Relaxed structures from a DFT study of the ligand transfer F* + TiCl4 → Cl* + TiFCl3, which hands Cl to a top Sc atom (originally bonded to 6 F) on ScF3(100) at its sixfold site

They can include metastable forms and reference structures, such as a clean host or a free molecule. Learned potentials proposed many of the starting structures, and made any amorphous part.

A slab (Cl4F90Sc30Ti), relaxed in r2SCAN+rVV10 with the first 35 atoms held:
125
Lattice="12.7155 0 0 0 12.7155 0 0 0 27.5" pbc="T T F"
F 8.837 1.39 6.002
F 1.21 3.934 6.002
F 6.298 6.477 6
F 11.379 9.02 6.001
F 3.749 11.561 6.002
Sc 8.912 1.263 7.825
Sc 1.282 3.806 7.824
Sc 6.368 6.349 7.822
Sc 11.455 8.892 7.823
Sc 3.825 11.435 7.824
F 10.866 0.598 7.906
F 0.639 1.844 7.917
F 3.237 3.141 7.907
F 5.725 4.387 7.915
F 8.323 5.684 7.906
F 10.812 6.931 7.918
F 0.694 8.227 7.902
F 3.183 9.474 7.919
F 5.78 10.771 7.904
F 8.268 12.017 7.918
F 4.487 0.663 8.087
F 6.963 1.904 8.101
F 9.573 3.205 8.089
F 12.049 4.447 8.099
F 1.943 5.748 8.091
F 4.419 6.989 8.096
F 7.029 8.292 8.088
F 9.506 9.533 8.1
F 12.117 10.835 8.087
F 1.877 12.076 8.102
Sc 0.005 0.001 8.293
Sc 5.091 2.544 8.293
Sc 10.177 5.087 8.293
Sc 2.548 7.63 8.292
Sc 7.634 10.173 8.293
F 8.974 1.173 9.992
F 1.358 3.696 10.004
F 6.432 6.284 9.977
F 11.505 8.772 9.973
F 3.93 11.374 9.987
F 12.632 0.177 10.193
F 4.914 2.631 10.199
F 10.103 5.216 10.209
F 2.467 7.713 10.208
F 7.535 10.27 10.21
F 7.004 1.988 11.851
Sc 6.369 6.355 11.934
Sc 11.446 8.899 11.925
F 12.168 10.783 11.94
F 1.932 12.187 11.869
Sc 8.902 1.271 11.97
Sc 1.289 3.805 11.973
F 12.118 4.535 12.002
F 4.486 7.085 12.045
F 9.556 9.611 12
Sc 3.806 11.442 11.954
F 10.778 0.527 12.138
F 9.643 3.152 12.054
F 5.629 4.486 12.065
F 2.019 5.691 12.055
F 7.083 8.232 12.077
F 3.091 9.562 12.099
F 4.547 0.616 12.158
F 0.557 1.929 12.239
Sc 5.112 2.546 12.214
F 8.241 5.634 12.198
F 10.732 7.031 12.206
F 0.599 8.176 12.202
F 5.686 10.732 12.23
F 8.191 12.102 12.184
Sc 0.005 12.707 12.221
F 3.171 3.087 12.273
Sc 10.189 5.082 12.269
Sc 2.547 7.631 12.272
Sc 7.627 10.175 12.269
F 8.618 1.437 14.004
F 1.212 3.926 14.024
F 6.285 6.32 14.025
F 11.398 9.1 14.003
F 3.59 11.453 14
F 0.326 12.376 14.146
F 5.481 2.662 14.178
F 10.26 5.024 14.223
F 2.605 7.64 14.232
F 7.706 10.06 14.222
F 10.925 0.717 14.835
F 4.503 0.665 15.806
F 3.318 3.164 15.819
Sc 9.226 1.19 15.886
Sc 6.386 6.349 15.942
Sc 11.419 8.951 15.917
Sc 12.474 0.113 16.047
F 0.612 1.94 16.011
Sc 1.385 3.828 15.966
F 5.634 10.86 16.024
Sc 3.71 11.51 15.953
Sc 5.264 2.493 16.146
F 1.975 5.709 16.147
F 8.255 5.696 16.128
F 10.853 7.061 16.102
F 8.42 12.088 16.07
F 9.676 3.103 16.211
F 0.583 8.353 16.187
F 3.153 9.623 16.205
F 1.821 12.196 16.212
F 12.223 4.468 16.264
F 4.523 6.971 16.259
F 6.994 8.203 16.252
F 9.558 9.507 16.313
Sc 7.579 10.217 16.337
F 11.986 10.866 16.315
F 7.162 1.852 16.374
F 5.791 4.449 16.418
Sc 10.253 5.079 16.35
Sc 2.554 7.666 16.371
F 10.803 0.625 17.171
F 4.412 2.124 18.045
F 10.163 5.197 18.178
F 2.51 7.64 18.203
F 7.465 10.341 18.162
Cl 1.922 3.495 18.535
Cl 3.884 12.052 18.554
Cl 0.838 0.476 18.855
Ti 2.89 1.405 18.961
Cl 3.305 1.614 21.051

A slab (Cl4F90Sc30Ti), relaxed in r2SCAN+rVV10 with the first 35 atoms held:
125
Lattice="12.7155 0 0 0 12.7155 0 0 0 27.5" pbc="T T F"
F 8.837 1.39 6.002
F 1.21 3.934 6.002
F 6.298 6.477 6
F 11.379 9.02 6.001
F 3.749 11.561 6.002
Sc 8.912 1.263 7.825
Sc 1.282 3.806 7.824
Sc 6.368 6.349 7.822
Sc 11.455 8.892 7.823
Sc 3.825 11.435 7.824
F 10.866 0.598 7.906
F 0.639 1.844 7.917
F 3.237 3.141 7.907
F 5.725 4.387 7.915
F 8.323 5.684 7.906
F 10.812 6.931 7.918
F 0.694 8.227 7.902
F 3.183 9.474 7.919
F 5.78 10.771 7.904
F 8.268 12.017 7.918
F 4.487 0.663 8.087
F 6.963 1.904 8.101
F 9.573 3.205 8.089
F 12.049 4.447 8.099
F 1.943 5.748 8.091
F 4.419 6.989 8.096
F 7.029 8.292 8.088
F 9.506 9.533 8.1
F 12.117 10.835 8.087
F 1.877 12.076 8.102
Sc 0.005 0.001 8.293
Sc 5.091 2.544 8.293
Sc 10.177 5.087 8.293
Sc 2.548 7.63 8.292
Sc 7.634 10.173 8.293
F 9.012 1.199 9.995
F 1.28 3.702 9.996
F 6.375 6.264 9.977
F 11.507 8.809 9.982
F 3.909 11.321 9.977
F 12.595 0.177 10.201
F 5.037 2.672 10.2
F 10.176 5.141 10.208
F 2.512 7.783 10.208
F 7.532 10.247 10.209
F 6.983 1.891 11.942
F 1.871 5.759 11.945
Sc 6.363 6.345 11.935
Sc 11.446 8.901 11.94
Sc 3.813 11.441 11.93
F 1.886 12.056 11.888
F 4.44 0.636 12.02
Sc 8.9 1.256 11.97
Sc 1.295 3.817 11.971
F 8.282 5.742 12.034
F 6.952 8.271 12.045
F 9.517 9.48 12.047
F 12.029 10.83 11.986
F 3.204 3.186 12.096
F 4.445 6.959 12.099
F 10.871 6.982 12.11
F 8.314 12.04 12.085
Sc 0.006 0.001 12.224
F 9.529 3.187 12.152
F 5.755 4.444 12.205
F 12.069 4.41 12.163
Sc 10.177 5.09 12.241
F 0.645 8.322 12.2
F 3.216 9.534 12.203
F 5.716 10.839 12.249
F 10.826 0.668 12.279
F 0.67 1.898 12.257
Sc 5.1 2.533 12.267
Sc 2.543 7.629 12.273
Sc 7.623 10.164 12.275
F 8.637 1.22 13.983
F 1.471 4.001 13.986
F 6.492 6.39 14.021
F 11.39 8.962 14.05
F 3.615 11.605 14.005
F 5.121 2.439 14.219
F 10.014 5.363 14.197
F 2.563 7.559 14.23
F 7.679 10.086 14.231
F 0.202 12.368 14.167
F 10.769 0.553 15.606
F 0.698 1.891 15.624
F 9.483 3.192 15.682
F 12.122 4.528 15.67
Sc 8.893 1.269 15.941
Sc 1.287 3.813 15.943
Sc 6.422 6.337 15.94
Sc 3.741 11.474 15.92
Sc 11.435 8.909 15.974
Sc 12.66 0.077 16.126
F 3.162 3.184 16.128
F 5.791 4.477 16.135
F 3.135 9.601 16.124
F 5.614 10.814 16.095
F 7.022 1.873 16.223
Sc 10.231 5.007 16.171
F 1.906 5.692 16.248
F 4.555 6.973 16.208
F 7.034 8.194 16.243
F 0.588 8.292 16.196
F 8.28 12.092 16.15
F 4.394 0.583 16.29
F 9.575 9.504 16.298
Sc 5.092 2.536 16.376
F 8.298 5.694 16.431
F 10.84 6.999 16.376
Sc 2.569 7.614 16.367
Sc 7.592 10.187 16.369
F 12.042 10.81 16.38
F 1.867 12.104 16.429
F 12.141 1.11 17.738
F 10.744 3.983 17.793
F 5.073 2.638 18.202
F 2.586 7.732 18.192
F 7.499 10.216 18.195
Cl 9.375 1.503 18.497
Cl 0.819 3.542 18.497
Ti 11.453 2.524 19.076
Cl 12.163 1.078 20.571
Cl 10.768 3.926 20.623

A slab (Cl4F90Sc30Ti), relaxed in r2SCAN+rVV10 with the first 35 atoms held:
125
Lattice="12.7155 0 0 0 12.7155 0 0 0 27.5" pbc="T T F"
F 8.837 1.39 6.002
F 1.21 3.934 6.002
F 6.298 6.477 6
F 11.379 9.02 6.001
F 3.749 11.561 6.002
Sc 8.912 1.263 7.825
Sc 1.282 3.806 7.824
Sc 6.368 6.349 7.822
Sc 11.455 8.892 7.823
Sc 3.825 11.435 7.824
F 10.866 0.598 7.906
F 0.639 1.844 7.917
F 3.237 3.141 7.907
F 5.725 4.387 7.915
F 8.323 5.684 7.906
F 10.812 6.931 7.918
F 0.694 8.227 7.902
F 3.183 9.474 7.919
F 5.78 10.771 7.904
F 8.268 12.017 7.918
F 4.487 0.663 8.087
F 6.963 1.904 8.101
F 9.573 3.205 8.089
F 12.049 4.447 8.099
F 1.943 5.748 8.091
F 4.419 6.989 8.096
F 7.029 8.292 8.088
F 9.506 9.533 8.1
F 12.117 10.835 8.087
F 1.877 12.076 8.102
Sc 0.005 0.001 8.293
Sc 5.091 2.544 8.293
Sc 10.177 5.087 8.293
Sc 2.548 7.63 8.292
Sc 7.634 10.173 8.293
F 8.984 1.132 10.017
F 1.342 3.673 9.978
F 6.408 6.196 9.962
F 11.469 8.787 10.018
F 3.892 11.318 9.953
F 12.577 0.226 10.19
F 5.007 2.685 10.208
F 10.123 5.242 10.209
F 2.501 7.765 10.207
F 7.612 10.351 10.2
F 1.889 12.078 11.843
Sc 1.285 3.81 11.928
Sc 6.37 6.351 11.913
F 6.994 8.262 11.85
F 12.066 10.823 11.946
Sc 3.811 11.446 11.901
F 4.429 0.649 12
Sc 8.903 1.256 11.995
F 6.981 1.88 11.983
F 9.552 3.175 11.975
F 12.086 4.437 11.995
F 1.921 5.724 11.992
F 4.45 6.985 12.025
Sc 11.447 8.89 11.995
F 9.528 9.515 12.126
F 5.709 10.837 12.129
F 3.18 3.181 12.216
F 5.736 4.451 12.212
F 8.271 5.717 12.191
F 0.643 8.264 12.156
F 3.189 9.546 12.203
Sc 7.612 10.153 12.245
Sc 0.004 12.704 12.187
F 10.822 0.628 12.294
F 0.655 1.902 12.253
Sc 5.099 2.538 12.274
Sc 10.18 5.067 12.272
F 10.825 6.988 12.268
Sc 2.55 7.629 12.271
F 8.287 12.058 12.276
F 8.795 1.491 14.033
F 1.226 3.983 13.997
F 6.336 6.533 13.972
F 3.669 11.617 13.966
F 11.556 9.09 14.07
F 7.37 9.851 14.145
F 0.302 12.414 14.137
F 5.162 2.433 14.231
F 10.244 4.913 14.223
F 2.541 7.553 14.229
F 10.929 0.712 15.564
F 8.169 12.057 15.656
F 9.502 9.56 15.833
Sc 1.319 3.892 15.907
Sc 6.358 6.375 15.888
Sc 3.792 11.492 15.879
Sc 8.956 1.161 15.977
Sc 11.37 8.897 16.028
Sc 0.035 0.088 16.075
F 0.712 1.967 16.086
F 3.169 3.216 16.13
F 5.749 4.496 16.131
F 8.223 5.684 16.081
F 10.809 7.009 16.062
F 3.137 9.638 16.106
F 5.617 10.807 16.093
F 4.485 6.999 16.185
F 0.574 8.367 16.215
Sc 7.587 10.17 16.228
F 4.433 0.605 16.259
F 7.095 1.837 16.324
F 9.594 3.042 16.326
F 12.16 4.407 16.3
F 1.888 5.73 16.285
F 6.995 8.182 16.333
F 1.928 12.13 16.297
Sc 5.155 2.54 16.378
Sc 10.165 5.023 16.36
Sc 2.532 7.692 16.377
F 11.941 10.928 16.488
F 12.509 0.173 18.082
F 7.608 10.312 18.054
F 5.032 2.625 18.201
F 10.118 5.21 18.178
F 2.607 7.727 18.203
Cl 9.683 12.611 18.191
Cl 10.697 9.241 18.569
Ti 11.67 11.314 18.852
Cl 0.992 10.465 19.009
Cl 11.3 11.694 20.938

A slab (ClF89Sc30), relaxed in r2SCAN+rVV10 with the first 35 atoms held:
120
Lattice="12.7155 0 0 0 12.7155 0 0 0 27.5" pbc="T T F"
F 8.837 1.39 6.002
F 1.21 3.934 6.002
F 6.298 6.477 6
F 11.379 9.02 6.001
F 3.749 11.561 6.002
Sc 8.912 1.263 7.825
Sc 1.282 3.806 7.824
Sc 6.368 6.349 7.822
Sc 11.455 8.892 7.823
Sc 3.825 11.435 7.824
F 10.866 0.598 7.906
F 0.639 1.844 7.917
F 3.237 3.141 7.907
F 5.725 4.387 7.915
F 8.323 5.684 7.906
F 10.812 6.931 7.918
F 0.694 8.227 7.902
F 3.183 9.474 7.919
F 5.78 10.771 7.904
F 8.268 12.017 7.918
F 4.487 0.663 8.087
F 6.963 1.904 8.101
F 9.573 3.205 8.089
F 12.049 4.447 8.099
F 1.943 5.748 8.091
F 4.419 6.989 8.096
F 7.029 8.292 8.088
F 9.506 9.533 8.1
F 12.117 10.835 8.087
F 1.877 12.076 8.102
Sc 0.005 0.001 8.293
Sc 5.091 2.544 8.293
Sc 10.177 5.087 8.293
Sc 2.548 7.63 8.292
Sc 7.634 10.173 8.293
F 8.99 1.156 9.992
F 1.353 3.695 9.981
F 6.42 6.233 9.974
F 11.52 8.797 9.974
F 3.928 11.317 9.976
F 12.599 0.16 10.197
F 4.981 2.684 10.205
F 10.109 5.217 10.206
F 2.472 7.754 10.21
F 7.531 10.316 10.206
F 1.896 12.072 11.827
F 6.985 1.899 11.905
Sc 1.294 3.805 11.935
Sc 6.369 6.35 11.929
Sc 11.443 8.894 11.927
Sc 3.81 11.443 11.927
F 4.448 0.637 12.029
Sc 8.907 1.263 11.968
F 9.564 3.179 12.024
F 12.096 4.445 12.001
F 1.916 5.723 12.033
F 4.447 6.984 12.016
F 6.987 8.269 11.97
F 9.525 9.523 11.989
F 12.076 10.814 12.02
F 10.824 0.627 12.217
F 0.652 1.903 12.203
F 3.192 3.176 12.223
F 5.738 4.451 12.205
F 8.273 5.722 12.199
F 10.827 6.995 12.173
F 0.633 8.272 12.205
F 3.188 9.54 12.197
F 8.284 12.065 12.202
Sc 0.016 12.708 12.221
Sc 5.112 2.533 12.267
Sc 10.189 5.076 12.266
Sc 2.548 7.628 12.274
Sc 7.622 10.166 12.265
F 5.705 10.819 12.259
F 8.679 1.434 13.99
F 1.232 3.893 14.01
F 6.319 6.501 13.995
F 11.359 9.025 14.001
F 3.571 11.608 14.001
F 5.223 2.41 14.221
F 10.291 5.036 14.215
F 2.587 7.553 14.234
F 7.665 9.991 14.213
F 0.435 12.487 14.157
F 10.917 0.613 15.039
Sc 9.115 1.195 15.908
Sc 1.352 3.799 15.922
Sc 6.387 6.363 15.911
Sc 11.411 8.904 15.916
Sc 3.702 11.496 15.917
F 5.594 10.839 16.042
F 8.388 12.051 15.986
Sc 12.557 0.046 16.074
F 3.215 3.146 16.118
F 9.662 3.1 16.134
F 5.801 4.473 16.119
F 8.265 5.724 16.108
F 10.859 7.023 16.138
F 0.66 1.904 16.167
F 0.581 8.297 16.152
F 3.129 9.612 16.161
F 12.053 10.802 16.228
F 4.419 0.589 16.27
F 7.199 1.813 16.307
F 12.209 4.416 16.284
F 1.948 5.656 16.257
F 4.513 6.974 16.257
F 6.987 8.213 16.306
F 9.562 9.495 16.31
Sc 7.579 10.198 16.338
Sc 5.241 2.495 16.361
Sc 10.226 5.052 16.354
Sc 2.549 7.633 16.375
F 1.819 12.112 16.442
Cl 10.85 0.602 17.832
F 5.105 2.618 18.179
F 10.148 5.131 18.179
F 2.489 7.708 18.201
F 7.472 10.379 18.153

A slab (Cl4F90Sc30Ti), relaxed in r2SCAN+rVV10 with the first 35 atoms held:
125
Lattice="12.7155 0 0 0 12.7155 0 0 0 27.5" pbc="T T F"
F 8.837 1.39 6.002
F 1.21 3.934 6.002
F 6.298 6.477 6
F 11.379 9.02 6.001
F 3.749 11.561 6.002
Sc 8.912 1.263 7.825
Sc 1.282 3.806 7.824
Sc 6.368 6.349 7.822
Sc 11.455 8.892 7.823
Sc 3.825 11.435 7.824
F 10.866 0.598 7.906
F 0.639 1.844 7.917
F 3.237 3.141 7.907
F 5.725 4.387 7.915
F 8.323 5.684 7.906
F 10.812 6.931 7.918
F 0.694 8.227 7.902
F 3.183 9.474 7.919
F 5.78 10.771 7.904
F 8.268 12.017 7.918
F 4.487 0.663 8.087
F 6.963 1.904 8.101
F 9.573 3.205 8.089
F 12.049 4.447 8.099
F 1.943 5.748 8.091
F 4.419 6.989 8.096
F 7.029 8.292 8.088
F 9.506 9.533 8.1
F 12.117 10.835 8.087
F 1.877 12.076 8.102
Sc 0.005 0.001 8.293
Sc 5.091 2.544 8.293
Sc 10.177 5.087 8.293
Sc 2.548 7.63 8.292
Sc 7.634 10.173 8.293
F 8.974 1.129 9.998
F 1.318 3.768 10.018
F 6.416 6.246 9.972
F 11.522 8.768 10.013
F 3.941 11.371 9.978
F 12.591 0.141 10.193
F 5.028 2.644 10.208
F 10.183 5.293 10.194
F 2.389 7.688 10.201
F 7.515 10.327 10.207
F 9.552 3.196 11.869
Sc 6.358 6.358 11.926
F 4.424 6.942 11.939
F 9.497 9.494 11.949
Sc 3.812 11.446 11.932
F 1.899 12.068 11.858
Sc 8.915 1.273 11.974
F 6.983 1.873 11.952
Sc 1.296 3.793 11.999
F 6.934 8.286 12.008
Sc 11.432 8.901 11.99
F 3.199 9.53 12.034
F 12.077 10.82 11.967
F 4.425 0.642 12.12
F 0.651 1.883 12.109
F 3.223 3.213 12.131
F 12.087 4.44 12.143
F 8.277 5.773 12.107
F 10.825 0.638 12.234
F 5.777 4.447 12.202
Sc 10.175 5.081 12.206
F 1.883 5.732 12.197
Sc 2.542 7.634 12.218
F 8.301 12.074 12.246
Sc 0.012 12.702 12.22
Sc 5.115 2.539 12.277
F 10.844 6.983 12.287
F 0.639 8.282 12.285
Sc 7.624 10.177 12.264
F 5.71 10.845 12.262
F 8.749 1.564 14.004
F 1.363 3.599 14.04
F 6.316 6.462 14.03
F 11.288 9.219 14.01
F 3.547 11.437 14.027
F 9.913 4.835 14.14
F 5.194 2.468 14.239
F 2.925 7.768 14.156
F 7.66 10.005 14.213
F 0.408 12.509 14.165
F 10.924 0.693 15.073
F 10.757 7.018 15.536
F 0.663 8.345 15.571
F 12.125 4.406 15.722
F 2.021 5.677 15.684
Sc 9.119 1.253 15.933
Sc 3.698 11.446 15.946
Sc 1.33 3.804 15.998
Sc 6.364 6.374 15.951
Sc 11.44 8.873 15.957
F 8.389 12.101 15.968
Sc 12.548 0.044 16.09
Sc 10.254 5.116 16.092
Sc 2.489 7.605 16.105
F 5.588 10.798 16.055
F 4.414 0.554 16.232
F 3.211 3.159 16.208
F 5.798 4.488 16.179
F 0.639 1.898 16.259
F 7.194 1.851 16.285
F 9.65 3.191 16.345
F 8.276 5.758 16.295
F 6.958 8.225 16.299
F 9.56 9.474 16.3
Sc 7.62 10.216 16.325
F 12.068 10.799 16.254
Sc 5.206 2.491 16.374
F 4.462 6.975 16.378
F 3.112 9.55 16.397
F 1.826 12.088 16.434
F 11.148 5.729 17.738
F 1.467 7.191 17.728
Cl 10.801 0.578 17.85
F 11.831 8.135 17.923
F 7.486 10.383 18.141
F 5.154 2.562 18.2
Cl 0.929 4.529 18.555
Ti 12.57 6.649 18.895
Cl 1.084 7.683 20.417
Cl 11.115 6.13 20.471

A slab (Cl4F90Sc30Ti), relaxed in r2SCAN+rVV10 with the first 35 atoms held:
125
Lattice="12.7155 0 0 0 12.7155 0 0 0 27.5" pbc="T T F"
F 8.837 1.39 6.002
F 1.21 3.934 6.002
F 6.298 6.477 6
F 11.379 9.02 6.001
F 3.749 11.561 6.002
Sc 8.912 1.263 7.825
Sc 1.282 3.806 7.824
Sc 6.368 6.349 7.822
Sc 11.455 8.892 7.823
Sc 3.825 11.435 7.824
F 10.866 0.598 7.906
F 0.639 1.844 7.917
F 3.237 3.141 7.907
F 5.725 4.387 7.915
F 8.323 5.684 7.906
F 10.812 6.931 7.918
F 0.694 8.227 7.902
F 3.183 9.474 7.919
F 5.78 10.771 7.904
F 8.268 12.017 7.918
F 4.487 0.663 8.087
F 6.963 1.904 8.101
F 9.573 3.205 8.089
F 12.049 4.447 8.099
F 1.943 5.748 8.091
F 4.419 6.989 8.096
F 7.029 8.292 8.088
F 9.506 9.533 8.1
F 12.117 10.835 8.087
F 1.877 12.076 8.102
Sc 0.005 0.001 8.293
Sc 5.091 2.544 8.293
Sc 10.177 5.087 8.293
Sc 2.548 7.63 8.292
Sc 7.634 10.173 8.293
F 8.988 1.165 9.982
F 1.355 3.688 9.97
F 6.461 6.216 9.968
F 11.558 8.832 10.014
F 3.901 11.302 10.001
F 12.609 0.113 10.203
F 4.961 2.704 10.202
F 10.077 5.198 10.206
F 2.411 7.846 10.191
F 7.532 10.3 10.204
F 6.972 1.907 11.875
Sc 1.287 3.808 11.92
F 1.902 5.732 11.92
Sc 6.369 6.349 11.918
F 4.447 6.992 11.858
F 1.892 12.05 11.889
F 4.44 0.643 12.008
Sc 8.898 1.265 11.957
F 9.555 3.184 12.045
F 12.09 4.441 11.995
F 6.994 8.259 11.978
Sc 11.448 8.895 11.988
F 9.533 9.528 11.978
Sc 3.814 11.441 11.969
F 10.835 6.985 12.113
F 12.086 10.813 12.138
Sc 0.011 0.003 12.238
F 10.817 0.636 12.2
F 0.65 1.916 12.151
F 3.184 3.194 12.237
F 5.731 4.457 12.208
Sc 2.557 7.62 12.188
F 5.715 10.809 12.243
F 8.282 12.063 12.183
Sc 5.103 2.533 12.26
Sc 10.185 5.082 12.266
F 8.262 5.725 12.253
F 0.654 8.265 12.297
F 3.198 9.52 12.274
Sc 7.632 10.162 12.265
F 8.624 1.423 13.96
F 1.221 3.94 14.014
F 6.186 6.53 13.993
F 11.266 8.925 14.049
F 3.668 11.633 14.03
F 2.793 7.209 14.126
F 5.209 2.419 14.217
F 10.333 5.105 14.214
F 7.676 9.963 14.21
F 0.421 12.702 14.173
F 10.887 0.655 15.048
F 0.671 8.182 15.648
F 3.12 9.486 15.757
Sc 9.063 1.215 15.883
Sc 1.322 3.788 15.923
Sc 6.366 6.362 15.898
F 8.351 12.054 15.944
F 9.599 3.143 16.021
F 8.245 5.756 16.047
Sc 11.47 8.889 16.001
F 12.013 10.854 15.985
Sc 3.721 11.442 15.978
Sc 12.514 0.069 16.102
F 3.189 3.165 16.09
F 5.767 4.483 16.117
Sc 2.55 7.581 16.062
F 5.616 10.782 16.061
F 4.407 0.569 16.274
F 7.152 1.825 16.312
F 0.654 1.923 16.275
F 12.193 4.419 16.302
Sc 10.203 5.06 16.342
F 10.918 7.004 16.262
F 6.953 8.202 16.32
F 9.589 9.466 16.318
Sc 7.616 10.185 16.334
F 1.792 12.04 16.267
Sc 5.203 2.48 16.351
F 1.937 5.662 16.374
F 4.468 6.971 16.381
Cl 10.661 0.718 17.804
F 12.467 9.115 17.938
F 2.092 8.191 17.967
F 5.046 2.653 18.167
F 10.045 5.041 18.167
F 7.537 10.375 18.152
Cl 3.412 10.654 18.571
Ti 1.294 9.729 18.823
Cl 0.406 11.766 18.954
Cl 1.206 9.038 20.851

A slab (ClF89Sc30), relaxed in r2SCAN+rVV10 with the first 35 atoms held:
120
Lattice="12.7155 0 0 0 12.7155 0 0 0 27.5" pbc="T T F"
F 8.837 1.39 6.002
F 1.21 3.934 6.002
F 6.298 6.477 6
F 11.379 9.02 6.001
F 3.749 11.561 6.002
Sc 8.912 1.263 7.825
Sc 1.282 3.806 7.824
Sc 6.368 6.349 7.822
Sc 11.455 8.892 7.823
Sc 3.825 11.435 7.824
F 10.866 0.598 7.906
F 0.639 1.844 7.917
F 3.237 3.141 7.907
F 5.725 4.387 7.915
F 8.323 5.684 7.906
F 10.812 6.931 7.918
F 0.694 8.227 7.902
F 3.183 9.474 7.919
F 5.78 10.771 7.904
F 8.268 12.017 7.918
F 4.487 0.663 8.087
F 6.963 1.904 8.101
F 9.573 3.205 8.089
F 12.049 4.447 8.099
F 1.943 5.748 8.091
F 4.419 6.989 8.096
F 7.029 8.292 8.088
F 9.506 9.533 8.1
F 12.117 10.835 8.087
F 1.877 12.076 8.102
Sc 0.005 0.001 8.293
Sc 5.091 2.544 8.293
Sc 10.177 5.087 8.293
Sc 2.548 7.63 8.292
Sc 7.634 10.173 8.293
F 8.99 1.156 9.991
F 1.352 3.694 9.983
F 6.421 6.229 9.972
F 11.521 8.802 9.976
F 3.927 11.313 9.975
F 12.598 0.157 10.198
F 4.983 2.688 10.205
F 10.11 5.211 10.207
F 2.472 7.758 10.21
F 7.532 10.316 10.206
F 1.895 12.07 11.823
F 6.986 1.9 11.907
Sc 1.294 3.806 11.937
Sc 6.369 6.349 11.926
Sc 11.442 8.892 11.93
Sc 3.81 11.444 11.926
F 4.45 0.638 12.016
Sc 8.907 1.261 11.967
F 9.561 3.178 12.031
F 12.096 4.442 12.003
F 1.914 5.724 12.029
F 4.446 6.984 12.011
F 6.986 8.268 11.964
F 9.525 9.522 11.991
F 12.074 10.813 12.036
F 10.826 0.629 12.215
F 0.654 1.903 12.208
F 3.192 3.177 12.223
F 5.739 4.451 12.21
F 8.273 5.722 12.2
F 10.827 6.993 12.164
F 0.633 8.274 12.206
F 3.188 9.541 12.206
F 8.284 12.062 12.197
Sc 0.017 12.709 12.222
Sc 5.112 2.532 12.267
Sc 10.189 5.075 12.267
Sc 2.549 7.629 12.274
Sc 7.621 10.164 12.265
F 5.704 10.818 12.26
F 8.68 1.419 13.988
F 1.238 3.903 14.016
F 6.315 6.511 13.989
F 11.35 9.003 14.008
F 3.572 11.633 13.996
F 5.215 2.397 14.221
F 10.304 5.045 14.216
F 2.583 7.539 14.233
F 7.67 9.986 14.212
F 0.445 12.49 14.156
F 10.918 0.596 15.035
Sc 9.118 1.186 15.905
Sc 1.355 3.801 15.928
Sc 6.389 6.359 15.903
Sc 11.408 8.897 15.923
Sc 3.703 11.5 15.911
F 5.593 10.835 16.013
F 8.394 12.04 15.994
Sc 12.561 0.042 16.072
F 3.214 3.139 16.129
F 9.672 3.091 16.109
F 5.808 4.466 16.088
F 8.267 5.718 16.08
F 3.126 9.614 16.121
F 0.658 1.906 16.162
F 10.856 7.02 16.176
F 0.579 8.287 16.154
F 12.058 10.796 16.223
F 4.424 0.587 16.297
F 7.204 1.805 16.3
F 12.213 4.422 16.302
F 1.956 5.656 16.282
F 4.514 6.97 16.255
F 6.99 8.206 16.302
F 9.561 9.495 16.329
Sc 7.573 10.193 16.337
Sc 5.248 2.493 16.36
Sc 10.221 5.043 16.355
Sc 2.553 7.637 16.372
F 1.822 12.112 16.443
Cl 10.855 0.598 17.83
F 7.405 10.38 18.147
F 5.153 2.661 18.178
F 10.082 5.081 18.178
F 2.521 7.772 18.196
